Computed values

According to r2SCAN, amorphous SiCaAlOxNy (Si:Ca:Al = 56:35:9, O:N = 85:15) (remark: a learned potential made the glass) has a low-frequency dielectric constant of 8.830.
At the r2SCAN level, amorphous Ge0.28Si0.06Sb0.07Te0.59 (remark: a learned potential made the glass) shows a low-frequency dielectric constant of 26.518.
According to r2SCAN, amorphous Sn76Ga24 oxide (remark: a learned potential made the glass) has a low-frequency dielectric constant of 14.187.
According to r2SCAN, amorphous Hf0.58Si0.32Lu0.1O1.95 (remark: a learned potential made the glass) has a low-frequency dielectric constant of 12.134.
According to r2SCAN, amorphous Ge0.24Sb0.4Se0.36 (remark: a learned potential made the glass) has a low-frequency dielectric constant of 27.104.
According to r2SCAN, amorphous Hf0.76Ta0.1Ti0.08Nb0.06O2.08 (remark: a learned potential made the glass) has a low-frequency dielectric constant of 19.727.
According to r2SCAN, amorphous Hf0.67Lu0.18Ta0.09La0.06O1.925 (remark: a learned potential made the glass) has a low-frequency dielectric constant of 19.187.
According to r2SCAN, amorphous Hf0.87Al0.08Si0.05O1.96 (remark: a learned potential made the glass) has a low-frequency dielectric constant of 17.321.
At the r2SCAN level, amorphous Ta0.58Pb0.31Ge0.11O1.98 (remark: a learned potential made the glass) shows a low-frequency dielectric constant of 16.820.
According to r2SCAN, amorphous Si0.64C0.29N0.07 (2.428 g/cm3) (remark: a learned potential made the glass) has a low-frequency dielectric constant of 16.000.
According to r2SCAN, amorphous Zr0.85Hf0.15O2 (remark: a learned potential made the glass) has a low-frequency dielectric constant of 22.018.
At the r2SCAN level, amorphous Zn0.75Sn0.16In0.09O1.21 (remark: a learned potential made the glass) shows a low-frequency dielectric constant of 13.818.
At the r2SCAN level, amorphous Hf0.63Ti0.27Si0.1O2 (remark: a learned potential made the glass) shows a low-frequency dielectric constant of 18.365.
At the r2SCAN level, amorphous SiAlOxNy (Si:Al = 85:15, O:N = 38:62) (remark: a learned potential made the glass) shows a low-frequency dielectric constant of 7.079.
According to r2SCAN, amorphous Al36Zr31Hf22La11 oxynitride with 7% N (remark: a learned potential made the glass) has a low-frequency dielectric constant of 17.192.